Calculated properties

monoclinic SSeSn (Cm, monoclinic) / PBE+rVV10L / hole conductivity effective mass (directional harmonic mean) 0.642 mₑ
rhombohedral AlGa2InO6 (R3, rhombohedral) / WC (remark: doubtful) / hole conductivity effective mass (directional harmonic mean) 1.465 mₑ
cubic CdCl8Li4Zn (F-43m, cubic) / SCAN (remark: doubtful) / hole conductivity effective mass (directional harmonic mean) 1.091 mₑ
orthorhombic AlAsGa2Sb2 (Imm2, orthorhombic) / DFT-PBEsol (remark: doubtful: the gap is so narrow that the bands may be inverted) / hole conductivity effective mass (directional harmonic mean) 0.058 mₑ
2H-I2Pb (P-3m1, trigonal), freestanding sheet, 1 monolayer / DFT (LDA) / hole conductivity effective mass (directional harmonic mean) 1.041 mₑ
SnSi5 (P3m1) / DFT-r2SCAN (remark: doubtful: the gap is so narrow that the bands may be inverted) / hole conductivity effective mass (directional harmonic mean) 0.195 mₑ
monoclinic Bi2Br3I3 (Cm, monoclinic), freestanding sheet, 2 layers thick / DFT (LDA) / hole conductivity effective mass (directional harmonic mean) 1.592 mₑ
monoclinic Hf3Pb4S12Zr (Pm, monoclinic) / WC / hole conductivity effective mass (directional harmonic mean) 0.561 mₑ